{"compound": "α-cristobalite SiO2(101) with 4.9 single silanols per nm²", "system": "adsorbed product of the step O-AlEt2* + H2O → O-AlEt(OH)* + C2H6 (earlier: AlEt3 monomer binds at O-H and loses Et as C2H6), coverage 0.61 per nm²", "method": "r²SCAN on r²SCAN+rVV10 geometries", "remark": "the product may have lower forms", "shift of the vacuum level by the adsorbate (relative to the adsorbate-free surface) [eV]": -0.17}
{"compound": "Si(100)-(2×1) with every dimer capped by one OH and one H, the OH groups aligned on one side of the row", "system": "reacted SiHCl3 (split into Cl2H2OSi (with OH from the slab, with no bond to the surface) and Cl (on Si)), surface coverage 0.85 nm⁻²", "method": "r²SCAN on r²SCAN+rVV10 geometries", "remark": "other products may be lower", "shift of the vacuum level by the adsorbate (relative to the adsorbate-free surface) [eV]": 0.52}
{"compound": "hydroxylated alpha-phase Al2O3 (0001) with 15.3 × 10¹⁴ bridging OH groups per cm²", "system": "intact adsorbed SnBr4, surface coverage 0.73 nm⁻²", "method": "r²SCAN on r²SCAN+rVV10 geometries", "remark": "a bond of the surface opens", "shift of the vacuum level by the adsorbate (relative to the adsorbate-free surface) [eV]": 1.20}